DFT results

crystal, case, method, remark, "energy relative to the bulk cubic (fluorite, Fm-3m) phase and free H2O at 0 K [meV per cation]"
"8-cation-layer CeO2(110) slab (fluorite, Fm-3m) in vacuum", with 4 H2O taken up on each face per 42 Å² cell, LDA on r2SCAN+rVV10 geometries, not checked against measurements, -181.9